Ti3SiC2 [#194], interstitial Ge (Ge_{i}) diffusion by RPBE on r2SCAN geometries (remark: not checked against measurements) => migration energy in the (001) plane 0.57 eV, Em (3D), upper bound 9.17 eV, solution energy at the highest saddle point, relative to bulk Ge 1.64 eV
VN [#187], vacancy-assisted Zn migration, substituting for N, as a complex with a vacant N site by PBEsol on r2SCAN geometries (remark: not checked against measurements; an upper bound; a structure wasn't relaxed in its final electronic state; activation energies built on it missed their lab check) => migration energy in the (001) plane 2.79 eV, Em (3D), upper bound 4.30 eV, highest saddle-point energy for solute jumps, relative to the most stable solute–vacancy pair 0.37 eV
amorphous indium gallium zinc oxide with an atomic ratio of In:Ga:Zn = 1:1:4, O atom (of a hydroxyl; neighbours Zn at 2.04 Å (which has 4 O), Ga at 2.07 Å (5 O), Zn at 2.31 Å (4 O); H at 0.988 Å; 0.99 Å from the defect) at interstitial H (charge -1; as a hydroxyl; nearest metals Zn at 2.4 Å, Ga at 2.6 Å, Zn at 2.6 Å, Ga at 2.7 Å and Zn at 2.8 Å) by HSE06 on r2SCAN geometries (remark: such values missed their lab check; a learned potential made the glass; the structure isn't a minimum in HSE06; it may ionize in a larger cell; metals trap two of the electrons, and in HSE06 such forms are almost never as stable as charge +1; includes a lasting rearrangement of the glass) => oxygen-17 quadrupolar coupling C_Q 5.24 MHz, quadrupole asymmetry parameter η 0.71
(111) face of TiN with NH filling all positions of the missing next nitrogen layer, F atom (bonded to C; one of 6 alike) of intact adsorbed hexafluoroacetylacetone (enol), adsorption density 1.08 nm⁻² by r2SCAN+rVV10 (remark: an idealized termination; a bond of the surface opens) => F–C bond length 1.36 angstrom, z coordinate relative to the highest non-hydrogen atom of the slab without adsorbate 3.2 angstrom
wurtzite AlN [P63mc], Li on Al's site, charge 0, spin 1, about Cs symmetry, nucleus: Al with 4 N at 1.87 to 1.91 Å, 1.89 Å from the atom with the most spin, mean of 2 alike by DFT-HSE06 (remark: the isotropic part lacks core polarization) => smallest-magnitude principal component of A(²⁷Al) -12.1 MHz, intermediate-magnitude principal value of the ²⁷Al hyperfine tensor -13.5 MHz, largest-magnitude principal value of the ²⁷Al hyperfine tensor -13.8 MHz
gas-phase protolysis Rh(CH2CHCHCH2)Cp + CH3C(O)OH → Rh(CH2CHCHCH2)(CH3C(O)O) + CpH by PBE0-D3(BJ)//ωB97X-D3(BJ) (remark: the same calculation in ωB97M-V missed its lab check on transition metals' reaction enthalpies) => H(products) − H(reactants) at 298 K 101.9 kJ mol⁻¹
hydroxylated α-cristobalite SiO2(101) (single silanols, 4.9 OH/nm²), N atom (in C8H20HfN2; bonded to 2 C and Hf; one of 2 alike) of the adsorbed product of the step O-Hf(NEt2)3* + H → O-Hf(NEt2)2* + HNEt2 (earlier: Hf(NEt2)4 binds at O-H and loses NEt2 as HNEt2), adsorption density 0.61 nm⁻² by PBEsol ΔSCF on r2SCAN+rVV10 geometries (remark: not checked against measurements; the product may have lower forms) => ΔBE(N 1s) relative to N bonded to 2 C and Hf in Hf(NEt2)4(g) 0.06 eV
short-circuited W(110)/Pca2_1-ZrO2(001)/W(110) heterostructure, 8 cation planes thick, bcc W strained to fit the film, abrupt single-domain model, polarization counted from cubic fluorite, with 1 O added for each outermost cation at its top interface, polarized away from the top interface, planes counted from the interface that the polarization points away from by r2SCAN+rVV10 (remark: not checked against measurements) => out-of-plane polar cation–anion displacement δz in cation plane 7 0.30 angstrom
wurtzite GaN, Re_{Ga}, charge +2, spin 1, about C3v symmetry, nucleus: Ga with 4 N at 1.93 to 2.03 Å, 3.27 Å from the atom with the most spin, mean of 3 alike by DD-PBE0 on HSE06 geometries => CQ(⁶⁹Ga) 26.5 MHz, integrated spin magnetization in the atom's Voronoi volume 0.014 electrons
amorphous indium gallium zinc oxide with an atomic ratio of In:Ga:Zn = 1:3:6, Ga atom (neighbours O at 1.85, 1.87 and 1.88 Å; H at 1.64 Å; nearest metal Zn at 3.07 Å; 1.64 Å from the defect) at an O vacancy holding one H (charge +1; as H on metal; the missing O was bonded to 1 Ga and 3 Zn; nearest metals Ga at 1.8 Å, Zn at 2.0 Å, Zn at 2.3 Å, Zn at 2.8 Å and Ga at 3.4 Å) by LAK ΔSCF on r2SCAN geometries (remark: not checked against measurements; a learned potential made the glass; without the cell's charged background, about 0.2 eV higher per unit of positive charge) => Ga 2p chemical shift in binding energy, referenced to the average of all Ga sites in the defect-free film 0.23 eV
Si2N2O [Cmc21], Al on Si's site next to Al on Si's site, charge -1, spin 1/2, about C1 symmetry, nucleus: O with 1 Si at 1.59 Å and 1 Al at 1.70 Å, 2.81 Å from the atom with the most spin by r2SCAN on HSE06 geometries (remark: in a test radical the isotropic part was over 25% off the all-electron value) => ¹⁷O A_iso -11.3 MHz, anisotropic part b of the ¹⁷O hyperfine interaction (A∥ = a_iso + 2b) -3.22 MHz
amorphous GeO2 network, one NH3 molecule, at one cell's bottleneck, in a ring of 11 Ge and 11 O atoms, centred 1.67 Å from the nearest atom of the undisturbed glass, closest contact H to O 2.16 Å by PBE0-D3(BJ) on r2SCAN+rVV10 geometries (remark: not checked against measurements; a learned potential made the glass; a lower path may be missing) => permeation barrier (highest point on the lowest-barrier path through the glass, relative to the free gas) 0.12 eV, ETS − E_min for diffusion (TS: highest point of the easiest path through the glass, min: lowest-energy site) 1.36 eV
reactant complex of the gas-phase ligand exchange MoHCp(CO)3 + Zn(C2H5)2 → Mo(C2H5)Cp(CO)3 + ZnH(C2H5), spin multiplicity 1 by ωB97X-D3(BJ) => r_Mo–H (bond cleaved in the reaction) 1.70 angstrom, MBO(Mo–H) for the bond broken during the reaction 0.71, r_Zn–C (bond cleaved in the reaction) 1.97 angstrom, MBO(Zn–C) for the bond broken during the reaction 0.97, Mo–C distance (bond formed in the reaction) 4.28 angstrom, Mayer bond order of the new Mo–C bond made by the reaction 0.00
amorphous HfAl2O5, reaction Hf-O + NH3 → Hf-NH2 + H-O of one molecule with one Hf-O bond, at one 1.95 Å bond picked for a low transition state, with the attacked Hf bonded to 6 O, and the leaving O to 1 Al and 1 Hf at an angle of 161° to the bond by r2SCAN+rVV10 (remark: barely checked against measurements; a learned potential made the glass; other bonds change too; probably about 0.2 eV too low, to judge by coupled cluster on molecules; the search is unsure in glasses with a metal; the attacked bond doesn't fully break; includes a lasting rearrangement of the glass) => energy of the transition state with respect to the separated reactants (free molecule and glass) 0.77 eV
gas-phase ion-pair formation e⁻ + Sn(tBu)(NMe2) → Sn(tBu)⁻ + NMe2⁺ (rearranged) + e⁻ by PBE0-D3(BJ)//ωB97X-D3(BJ) (remark: not checked against measurements) => thermochemical threshold Eth(0 K) 7.31 eV
a-HfO2 (6.7 OH/nm²), surface Hf atom (bonded to 6 O, and to Br of the adsorbate; 3.1 Å below the adsorbate-free surface's top heavy atom) beside reacted SiBr4 (split into Br3Si (on O) and Br (on Hf)), adsorption density 0.84 nm⁻² by PBEsol ΔSCF on r2SCAN+rVV10 geometries (remark: its lab check passed, but had no case like this; one small patch, and a learned potential made the glass; its calibration, in a metal, may not carry over; other products may be lower; less sure for a transition metal in a compound) => BE(Hf 4f7/2) relative to E_vac of the surface prior to adsorption (single-line experimental calibration) 20.68 eV
fluorinated bixbyite Y2O3(111) slab with a bridging F surface density of 3.1 nm⁻², etch step *YF + *O + HF(g) + HF(g) → *YF-F + *O-H + HF(g) (HF splitting its H-F bond over YF and O, with a second HF as the proton's relay), at a site with one Y that starts bonded to O at 2.21, O at 2.27, O at 2.30, O at 2.32, O at 2.34 and F at 2.40 Å, 1.94 nm² cell by rev-vdW-DF2//r2SCAN+rVV10 (remark: not checked against measurements) => E(separated products) − E(separated reactants) -1.40 eV, reaction energy from separated reactants to separated products at the most favorable site found -1.49 eV, final-state energy relative to the separated reactants (products still adsorbed) -2.11 eV, desorption energy of the gas-phase product 0.71 eV
6-atom Al nanocluster on a single-layer 1T-HfS2 nanosheet, lowest-energy 2D structure, lying flat by r2SCAN+rVV10 => shortest Al-Al bond length in the cluster 2.59 angstrom, shortest distance to a surface S atom 2.38 angstrom, ms of the cluster (Hirshfeld, net) 0.7 Bohr magnetons, cluster/support interaction energy with the isolated cluster kept at its adsorbed geometry (positive for attraction) 4.46 eV
TiSi2 [Cmcm], C49 structure, axes a < c < b, in tension along [010], other stresses relaxed by DFT-r2SCAN (remark: not checked against measurements) => critical engineering strain εc at peak tensile stress 23.8 %
alpha-AlF3 (01-12), 5-fold coordinated site, ligand transfer F* + Si(CH3)3(NMe2) → NMe2* + SiF(CH3)3, which hands NMe2 to a top Al atom (originally bonded to 5 F), 1.92 nm² surface cell by ωB97M-V//r2SCAN+rVV10 (remark: not checked against measurements; the product has a lower form) => E_rxn, isolated reactants to isolated products 1.02 eV, E_des of the gaseous product 1.67 eV
VC [Fm-3m], in tension along [111], other stresses relaxed by DFT-r2SCAN (remark: this method missed its lab check; run without spin, though a magnetic state lies lower at the highest stress; in r2SCAN an instability sets in before the peak) => tensile σ_ideal (first true-stress peak) 86.0 GPa, ratio of theoretical strength to Young's modulus (σth/E) 0.168
amorphous SiO2 on an amorphous InGaZnO4 substrate (structural model 2), Si atom (bonded to 3 O at 1.58 Å and 1 H at 1.61 Å; bonded to the added H; 5.1 Å into the amorphous SiO2 from the interface) at an O vacancy with added H (charge +1; 5.7 Å into the amorphous SiO2 from the interface) in a stack by PBEsol ΔSCF on HSE06 geometries (remark: atoms' shifts narrowly missed their lab check; one small model of the interface; a final state kept from drawing electrons into an empty level; the frozen core made Si's shifts 12% too large in test molecules) => XPS binding-energy shift of Si 2p from the same atom's defect-free value 1.35 eV, contribution of initial-state effects to the silicon 2p XPS shift compared with the same atom without the defect 1.68 eV, screening part of the defect-induced Si 2p core-level shift (same atom, with vs. without the defect) -0.33 eV
SiFN(CH3)2 on a NiSi(010) surface terminated by both Ni and Si atoms (indexed with b < a < c) by rev-vdW-DF2 => net charge of the adsorbed species by Bader analysis -0.23 e, work function change upon adsorption at one adsorbate per 1.16 nm² -0.52 eV, maximum harmonic vibrational wavenumber of the adsorbate 3025 1/cm
m-ZrO2, Al_{Zr}-Al_{Zr} complex, charge -1, spin 1/2, about C1 symmetry, nucleus: Zr with 7 O at 2.03 to 2.33 Å, 2.22 Å from the atom with the most spin by DFT-HSE06 (remark: this charge is never the stable one; the isotropic part is numerically unsure by about 3 MHz; the isotropic part lacks core polarization) => ⁹¹Zr principal hyperfine coupling constant of smallest magnitude 0.68 MHz, intermediate-magnitude principal value of the ⁹¹Zr hyperfine tensor 1.25 MHz, zirconium-91 principal hyperfine coupling (largest in magnitude) -3.74 MHz